Calculated properties

When interstitial chlorine in amorphous InGaZnO$_{4}$ quenched at 270 K/ps (at a site where it rests at charge -1 as a chloride ion, with Cl bonded to Zn at 2.38 Å, Zn at 2.41 Å, In at 2.67 Å, Fermi level at the conduction band minimum, against ½Cl2) is calculated with HSE06 (remark: a learned potential made the glass; not checked against measurements; one site in one model; includes a lasting rearrangement of the glass), the energy required to form the defect in charge state -1 is -0.87 eV. We ran r2SCAN+rVV10//rev-vdW-DF2 on the CCHCHCO adsorbate on Ir(211) (remark: the same calculation in rev-vdW-DF2 missed its lab check) and found that its E$_{form}$ (ref. CH$_{4}$(g), H$_{2}$O(g), H$_{2}$(g)) is 4.10 eV. We ran RPBE//rev-vdW-DF2 on Al/Co-terminated CoAl(110) with adsorbed CH$_{2}$N (remark: the same calculation in rev-vdW-DF2 missed its lab check) and found that its E$_{form}$ (ref. CH$_{4}$(g), NH$_{3}$(g), H$_{2}$(g)) is 1.38 eV. When MoO adsorbed on Mo(110) with an C precoverage of 7.1 nm⁻² (1.12 nm² surface supercell) is calculated with r2SCAN+rVV10//rev-vdW-DF2 (remark: the same calculation in rev-vdW-DF2 missed its lab check on clean surfaces; the surface itself rearranges; the layer rearranges into a higher form than its reference, and a lower one may exist; the layer has a lower arrangement that the search missed; the search may have missed a lower arrangement of the layer; may include a further rebuilding of the surface), the formation energy referenced to solid Mo and gas-phase H$_{2}$O and H$_{2}$ is -2.13 eV and the adsorption energy penalty vs. the clean surface (positive = weaker binding) is -1.85 eV. We ran optB88-vdW//rev-vdW-DF2 on cyclo[C(CH(CH3)2)CH2CH2CH(CH3)CH2CH2] adsorbed on Ru(10-11) (remark: the same calculation in rev-vdW-DF2 missed its lab check) and found that its formation energy relative to CH$_{4}$(g) and H$_{2}$(g) is 5.75 eV. We ran RPBE//rev-vdW-DF2 on SiHOCH(CH$_{2}$N(CH$_{3}$)$_{2}$)(CH$_{3}$) on Ni(111) (remark: the same calculation in rev-vdW-DF2 missed its lab check) and found that its E$_{f}$ vs. CH$_{4}$(g), NH$_{3}$(g), H$_{2}$O(g), SiH$_{4}$(g) and H$_{2}$(g) is 4.72 eV. When SiH3SiH adsorbed on Si-terminated MnP-type RhSi(011) (axes b < a < c) is calculated with r2SCAN+rVV10//rev-vdW-DF2 (remark: the same calculation in rev-vdW-DF2 missed its lab check; some starts fell apart, so it may be short-lived), the formation energy relative to SiH$_{4}$(g) and H$_{2}$(g) is -1.44 eV. When Co/Si-terminated CoSi(100) with adsorbed CH$_{3}$NHCCH$_{2}$ is calculated with r2SCAN+rVV10//rev-vdW-DF2 (remark: the same calculation in rev-vdW-DF2 missed its lab check; the slab's lower magnetic state isn't used), the E$_{form}$ (ref. CH$_{4}$(g), NH$_{3}$(g), H$_{2}$(g)) is 2.82 eV. When the SiH adsorbate on Rh(111) is calculated with r2SCAN+rVV10//rev-vdW-DF2 (remark: the same calculation in rev-vdW-DF2 missed its lab check; the slab's lower magnetic state isn't used), the formation energy relative to SiH$_{4}$(g) and H$_{2}$(g) is -2.01 eV. We ran rev-vdW-DF2 on atomic H adsorbed on Si-terminated C54-TiSi2(111) precovered with 4.4 CH3CH(CH3)O per nm² (1.36 nm² surface supercell) (remark: this method missed its lab check on clean surfaces; the surface itself rearranges; the layer has a lower arrangement that the search missed; the search may have missed a lower arrangement of the layer) and found that its formation energy referenced to gas-phase H$_{2}$ is -0.44 eV and its adsorption energy penalty vs. the clean surface (positive = weaker binding) is -0.18 eV. When C_i near the SiO$_{2}$/4H-SiC interface on the polar c-plane faces (3.3 Å into the amorphous SiO2 from interface 1, the Si face, (0001), of 4H-SiC against SiO2, bonded to 1 O + 1 Si at charge +2, bonded to 1 O + 2 Si at charge -2, Fermi level at the VBM of 4H-SiC, against graphite) is calculated with HISS (remark: one site in one model; includes a wider rearrangement of the stack; not checked against measurements), the formation energy of the +2 charge state is 3.41 eV, the formation energy of the 0 charge state is 4.80 eV, the formation energy of the -1 charge state is 7.85 eV and the formation energy of the -2 charge state is 12.32 eV. We ran HISS on Cl occupying the oxygen site in amorphous 1:1:2 In-Ga-Zn oxide (O site, original bond lengths Ga–O 1.90 Å, Zn–O 2.08 and 2.25 Å, In–O 2.09 Å, E$_{F}$ at the CBM, referenced to ½Cl$_{2}$ and ½O$_{2}$) (remark: a learned potential made the glass; not checked against measurements; one site in one model) and found that its energy required to form the defect in charge state +1 is 2.22 eV. We ran optB88-vdW//rev-vdW-DF2 on Al(Me-amd) adsorbed on Al/Ni-terminated NiAl(110) (Me-amd: N,N'-dimethylacetamidinate) (remark: the same calculation in rev-vdW-DF2 missed its lab check) and found that its E$_{form}$ using solid Al and CH$_{4}$, NH$_{3}$ and H$_{2}$ gases as references is 2.10 eV. We ran optB88-vdW//rev-vdW-DF2 on CCN* on Si-terminated TaSi$_{2}$(10-12) (remark: the same calculation in rev-vdW-DF2 missed its lab check; the surface itself rearranges) and found that its E$_{form}$ (ref. CH$_{4}$(g), NH$_{3}$(g), H$_{2}$(g)) is 2.96 eV. When MoCl adsorbed on Si-terminated Mo3Si(110) is calculated with RPBE//rev-vdW-DF2 (remark: the same calculation in rev-vdW-DF2 missed its lab check), the formation energy referenced to solid Mo and gas-phase HCl and H$_{2}$ is -0.65 eV. We ran r²SCAN on V_O defect in the interface region of a-SiO$_{2}$ on a-InGaZnO$_{4}$ (z = 3.3 Å into a-InGaZnO$_{4}$ (z = 0 at interface 1), bonding neighbors: 1 Ga, 1 In, 2 Zn, E$_{F}$ = 0 at the a-InGaZnO$_{4}$ VBM, O$_{2}$ molecules as chemical potential reference) (remark: one site in one model; includes a wider rearrangement of the stack; not checked against measurements) and found that its formation energy of the +1 charge state is 2.45 eV and its formation energy of the 0 charge state is 3.60 eV. We ran HSE06 on N occupying the oxygen site in amorphous 4:2:3 In-Ga-Zn oxide (O site with Ga, Zn and In neighbors at 1.85, 1.87 and 2.14 Å in the pristine host, Fermi level at the CBM, relative to ½N$_{2}$ and ½O$_{2}$) (remark: a learned potential made the glass; not checked against measurements, and a related check on crystals missed; one site in one model) and found that its energy required to form the defect in charge state +1 is 5.43 eV and its energy required to form the defect in charge state -1 is 4.01 eV. When surface-bound Al(CH$_{3}$CH(CH$_{3}$)O)(CH$_{3}$) on Al$_{3}$Ti (110), Al-terminated is calculated with r2SCAN+rVV10//rev-vdW-DF2 (remark: the same calculation in rev-vdW-DF2 missed its lab check), the E$_{form}$ using solid Al and CH$_{4}$, H$_{2}$O and H$_{2}$ gases as references is 0.37 eV. We ran RPBE//rev-vdW-DF2 on COH* on Si-terminated NiSi$_{2}$(111) (remark: the same calculation in rev-vdW-DF2 missed its lab check) and found that its E$_{form}$ (ref. CH$_{4}$(g), H$_{2}$O(g), H$_{2}$(g)) is 3.35 eV. When an intact N$_{2}$ molecule in the interstitial space of amorphous In–Ga–Zn oxide (In/Ga/Zn = 5/1/3) (adjacent to a void, where the 0 charge state is an intact N$_{2}$ molecule with one N coordinated to no cation and the other to Zn at 2.40 Å, E$_{F}$ at the conduction band edge, with respect to gaseous N$_{2}$) is calculated with DD-PBE0 (remark: a learned potential made the glass; not checked against measurements; without dispersion; one site in one model), the energy required to form the defect in charge state 0 is 1.87 eV. We ran HISS on an H interstitial near where Al$_{2}$O$_{3}$ meets the (0001) face of GaN (3.5 Å into the GaN from interface 2, the N face, (000-1), of GaN against Al2O3, bonded to 1 N at charge +1, bonded to 3 Ga at charge -1, Fermi level at the VBM of GaN, against H2 molecules) (remark: one site in one model; the H stays a proton, with its electrons on the stack's own atoms; not checked against measurements) and found that its formation energy of the 0 charge state is 2.90 eV. When N-doped amorphous In-Zn-O (one N_O, In:Zn = 1:3) (O site with initial bond lengths O–Zn 1.98, 2.03, 2.04 Å and O–In 2.06 Å, Fermi level at the CBM, chemical potentials from ½N$_{2}$ and ½O$_{2}$) is calculated with HISS (remark: a learned potential made the glass; not checked against measurements, and a related check on crystals missed; one site in one model), the energy required to form the defect in charge state +1 is 5.85 eV and the energy required to form the defect in charge state -1 is 4.06 eV. We ran rev-vdW-DF2 on SiI adsorbed on the ScSi (010) face terminated by scandium and silicon (c axis shortest, b axis longest) (remark: this method missed its lab check; the program warned about an electronic state; some starts fell apart, so it may be short-lived) and found that its E$_{form}$ (ref. SiH$_{4}$(g), HI(g), H$_{2}$(g)) is -2.35 eV. We ran HISS on N occupying the oxygen site in amorphous 2:1:3 In-Ga-Zn oxide (O site originally coordinated by two Zn (1.85, 2.10 Å) and one In (2.15 Å), Fermi level at the CBM, referenced to ½N$_{2}$ and ½O$_{2}$) (remark: a learned potential made the glass; not checked against measurements, and a related check on crystals missed; a single hole may be bound too weakly; one site in one model) and found that its energy required to form the defect in charge state 0 is 4.67 eV. When N occupying the oxygen site in amorphous 2:2:1 In-Ga-Zn oxide (O site originally coordinated by two Ga (1.82, 1.86 Å) and one Zn (1.95 Å), Fermi level at the CBM, referenced to ½N$_{2}$ and ½O$_{2}$) is calculated with HSE06 (remark: a learned potential made the glass; not checked against measurements, and a related check on crystals missed; a single hole may be bound too weakly; one site in one model), the energy required to form the defect in charge state 0 is 4.46 eV. We ran HISS on N occupying the oxygen site in amorphous 1:4:1 In-Ga-Zn oxide (O site originally coordinated by two Ga (1.81, 1.87 Å) and one Zn (1.94 Å), Fermi level at the CBM, referenced to ½N$_{2}$ and ½O$_{2}$) (remark: a learned potential made the glass; not checked against measurements, and a related check on crystals missed; one site in one model) and found that its energy required to form the defect in charge state +1 is 6.50 eV and its energy required to form the defect in charge state -1 is 3.38 eV. We ran HSE06 on fluorine interstitial (F_i) in amorphous In-Zn oxide with In:Zn = 5:1 (site of a threefold-coordinated fluoride anion at charge -1, F–In distances of 2.12, 2.19 and 2.35 Å, Fermi energy at the conduction band edge, with respect to ½F$_{2}$) (remark: a learned potential made the glass; not checked against measurements; one site in one model) and found that its energy required to form the defect in charge state -1 is -3.13 eV. We ran HSE06 on Cl occupying the oxygen site in amorphous 1:3:2 In-Ga-Zn oxide (O site originally coordinated by two Ga (1.82, 1.88 Å) and one Zn (1.94 Å), Fermi level at the CBM, referenced to ½Cl$_{2}$ and ½O$_{2}$) (remark: a learned potential made the glass; not checked against measurements; one site in one model) and found that its energy required to form the defect in charge state +1 is 2.32 eV. We ran RPBE//rev-vdW-DF2 on RuH$_{2}$(PF$_{3}$) on Al-precovered (7.4 nm⁻²), Al-terminated RuAl(100) (1.07 nm² surface supercell) (remark: the same calculation in rev-vdW-DF2 missed its lab check on clean surfaces) and found that its E$_{form}$ using solid Ru and HF, PH$_{3}$ and H$_{2}$ gases as references is -3.44 eV and its adsorption energy penalty vs. the clean surface (positive = weaker binding) is -0.61 eV. When one added water molecule (whole or as two hydroxyls) in amorphous In-Ga oxide (In:Ga = 1:1) (at a site beside a void where it rests at charge 0 as two hydroxyls, with O bonded to In at 2.16 Å, In at 2.16 Å, Ga at 2.17 Å, and O bonded to Ga at 2.09 Å, In at 2.18 Å, Fermi level at the conduction band minimum, against water vapour) is calculated with HSE06 (remark: a learned potential made the glass; not checked against measurements, and a related check on crystals missed; without dispersion; one site in one model), the energy required to form the defect in charge state 0 is -0.72 eV. When CH$_{3}$C on Al-terminated gamma-TiAl(110) is calculated with RPBE//rev-vdW-DF2 (remark: the same calculation in rev-vdW-DF2 missed its lab check), the formation energy relative to CH$_{4}$(g) and H$_{2}$(g) is 2.18 eV. When F occupying the oxygen site in amorphous 3:2:1 In-Ga-Zn oxide (O site, original bond lengths Ga–O 1.88 Å, Zn–O 1.98 Å, In–O 2.36 and 2.58 Å, E$_{F}$ at the CBM, referenced to ½F$_{2}$ and ½O$_{2}$) is calculated with r²SCAN (remark: a learned potential made the glass; not checked against measurements; one site in one model), the energy required to form the defect in charge state +1 is -0.92 eV.